Simulation summary

Q: What does r2SCAN meta-GGA give for cubic Cr4CuGeS8 (F-43m, cubic)?
A: The absorption of a small sphere in water (400 to 700 nm) is 12 μm²/μm³ and the absorption of a small sphere in water (700 to 1350 nm) is 3.0 μm²/μm³.

Task: estimate the r²SCAN+rVV10 result for C13H13BrCuN2O2 (P-1).
Answer: electrons per atom (filled shells, C 2p) 2.7, band centre from the valence band top (filled shells, C 2p) -5.36 eV, electrons per atom (filled shells, O 2p) 4.7, band centre from the valence band top (filled shells, O 2p) -3.87 eV, electrons per atom (filled shells, Br 4p) 5.6 and band centre from the valence band top (filled shells, Br 4p) -1.53 eV

Task: estimate the r2SCAN meta-GGA result for orthorhombic Ag4BrClF2 (Pmmn, orthorhombic).
Answer: mean electron mass 0.42 electron masses

Q: What does r²SCAN+rVV10 give for monoclinic P2Se6SmTl (P21, monoclinic)?
A: The field gradient Vzz (Tl) is 4.87 ×10²¹ V/m² and the field gradient's asymmetry (Tl) is 0.24.

Task: estimate the r²SCAN+rVV10 result for tetragonal Np3Rb4S10 (I4/mmm, tetragonal).
Answer: states at the Fermi level per eV per atom of its element (Np 6d) 0.036, states at the Fermi level per eV per atom of its element (Np 5f) 1.06 and states at the Fermi level per eV per atom of its element (S 3p) 0.31

Q: What does r2SCAN meta-GGA give for hexagonal Ag2EuZn3 (P6/mmm, hexagonal)?
A: The colour CIELAB (L*) is 85, the colour CIELAB (a*) is 0.00, the colour CIELAB (b*) is 7 and the colour CIELAB (C*) is 7.

Q: What does r²SCAN+rVV10 give for orthorhombic SeTe (Cmcm, orthorhombic)?
A: The interband ε2 (0.5 eV) is 160, the interband ε2 (0.75 eV) is 124, the interband ε2 (1 eV) is 55, the interband ε2 (1.25 eV) is 27, the interband ε2 (1.5 eV) is 15 and the interband ε2 (2 eV) is 6.5.

Task: estimate the r2SCAN meta-GGA result for HfMoAs4 (Cm).
Answer: states at the Fermi level per eV per atom of its element (Hf 5d) 0.031, states at the Fermi level per eV per atom of its element (Mo 4d) 0.031, states at the Fermi level per eV per atom of its element (As 4s) 0.001 and states at the Fermi level per eV per atom of its element (As 4p) 0.015

Q: What does r2SCAN meta-GGA give for monoclinic Mg5Sr2Zn4 (C2/m, monoclinic)?
A: The permittivity at 633 nm (ε1) is -14 and the permittivity at 633 nm (ε2) is 15.

Task: estimate the r²SCAN+SOC result for tetragonal AgF4O2Re (P-421m, tetragonal).
Answer: valence spin splitting 9 meV, valence spin splitting coefficient α 0.09 eV Å and conduction spin splitting 42 meV

Task: estimate the r2SCAN meta-GGA result for orthorhombic Ba2Sn3Zn (Fmmm, orthorhombic).
Answer: states at the Fermi level per eV per atom of its element (Ba 5d) 0.63, states at the Fermi level per eV per atom of its element (Zn 3d) 0.010, states at the Fermi level per eV per atom of its element (Sn 5s) 0.054 and states at the Fermi level per eV per atom of its element (Sn 5p) 0.35

Q: What does r2SCAN meta-GGA give for tetragonal Ca2Ge3Pt4Sn (P-4m2, tetragonal)?
A: The states at the Fermi level is 0.42 per eV per atom.

Q: What does r2SCAN meta-GGA give for orthorhombic CoGaNiSc2 (Imm2, orthorhombic)?
A: The quadrupole coupling size (Co) is 39.7 MHz, the highest NQR line (Co) is 8.16 MHz, the field gradient Vzz (Ni) is 5.96 ×10²¹ V/m², the field gradient's asymmetry (Ni) is 0.42, the quadrupole coupling size (Ni) is 23.4 MHz and the highest NQR line (Ni) is 12.0 MHz.

Q: What does r2SCAN meta-GGA give for orthorhombic CrGeNO (Pmc21, orthorhombic)?
A: The elastic constant (C44) is 92.8 GPa, the elastic constant (C55) is 17.4 GPa and the elastic constant (C66) is 41.0 GPa.

Q: What does r2SCAN meta-GGA give for triclinic B4Bi2Cu5O14 (P-1, triclinic)?
A: The elastic constant (C45) is -14.1 GPa, the elastic constant (C46) is -10.8 GPa and the elastic constant (C56) is -2.4 GPa.

Q: What does r²SCAN+U+rVV10 give for triclinic Ag2Cl8LaMn (P-1, triclinic)?
A: The nearest neighbours (Mn–Cl) is 2.29 Å, the nearest neighbours (Ag–Cl) is 2.50 Å and the nearest neighbours (La–Cl) is 2.76 Å.